Calculated properties

| formula | symmetry | theory | colour CIELAB (L*) | colour CIELAB (a*) | colour CIELAB (b*) | colour CIELAB (C*) |
|---|---|---|---|---|---|---|
| Sr<sub>2</sub>PdZn<sub>2</sub>P<sub>3</sub> | P6<sub>3</sub>/mmc | r2SCAN | 62 | 4 | -4 | 6 |
| ordered CaNi<sub>2</sub>Ge<sub>0.5</sub>Si<sub>1.5</sub> | P-4m2 | r2SCAN | 79 | 2 | 12 | 12 |
| KSrF<sub>4</sub> | I4<sub>1</sub>/amd | r2SCAN | 61 | -5 | 11 | 12 |
| Ti<sub>2</sub>WSn | P4/mmm | r2SCAN | 79 | 1 | 1 | 1 |
| W<sub>2</sub>FeB<sub>2</sub> | Immm | r2SCAN | 80 | -1 | 6 | 6 |
| Ti<sub>2</sub>AlC MAX phase | - | r2SCAN | 72 | 1 | -3 | 4 |
| Rh<sub>8</sub>PdPt<sub>2</sub> | C2/m | r2SCAN | 92 | 0.00 | 3 | 3 |
| V<sub>2</sub>Ru<sub>5</sub>Rh | I4/mmm | r2SCAN | 87 | -1 | -2 | 2 |
| Sc<sub>8</sub>Ge<sub>3</sub>BiTe<sub>4</sub> | R-3m | r2SCAN | 69 | 6 | 1 | 6 |
| ScAgZn<sub>11</sub> | C2/m | r2SCAN | 82 | 2 | -4 | 5 |
| Pd<sub>6</sub>AlSn<sub>2</sub> | P-62m | r2SCAN | 80 | -4 | 2 | 5 |
| BaNi<sub>12</sub>P<sub>6</sub> | R-3m | r2SCAN | 72 | -1 | 1 | 1 |
| BaSr<sub>2</sub>LaPt | P4/mmm | r2SCAN | 77 | -3 | 6 | 7 |
| BaPd<sub>3</sub>Cu<sub>2</sub> | P6/mmm | r2SCAN | 79 | 0.00 | -2 | 2 |
| PuNi3-type GdFe<sub>3</sub> | - | r2SCAN | 79 | 1 | 3 | 3 |
| La<sub>2</sub>Pt<sub>2</sub>Ga | Cmmm | r2SCAN | 74 | 6 | 4 | 7 |